Compound	Space group	Theory	Remark	Formation enthalpy [eV/atom]
CoNi₇	Fm-3m	DFT (PBEsol)	-	0.01
Mg₃HfZr₂Ir₃In₃	Imm2	rSCAN	doubtful: it includes the strain energy of another functional's geometry	-0.56